First-principles data

[HSE06@PBE] Cd3In2GeO8 (space group Cm), on the lattice of Cd3In2SiO8: theoretical Eg^dir = 1.570 eV
[r²SCAN+D3(BJ)] Al4Se3S (space group P3m1), on the lattice of Ga4Se3S: theoretical Eg^dir = 2.507 eV
[HSE06@PBE] SnS, sheet, -1.5% biaxial strain in its plane: theoretical Eg^dir = 1.827 eV
[HSE06@PBE] W2S3Se (space group P3m1): theoretical Eg^dir = 2.012 eV
[SCAN] BaFe2SnO6 (space group R3): theoretical Eg^dir = 1.397 eV
[hybrid DFT (HSE06)] Ga4PN3 (space group P-43m): theoretical Eg^dir = 0.688 eV
[mBJ] Cd2SeTe (space group P-4m2): theoretical Eg^dir = 1.691 eV
[r²SCAN+rVV10] half-Heusler NbFeSb: theoretical Eg^dir = 1.419 eV